PET-OMat-S (machine-learned potential) gives TaMnNi2 (I4/mmm) a lowest optical phonon at the zone centre (negative if imaginary) of 166.0 cm⁻¹.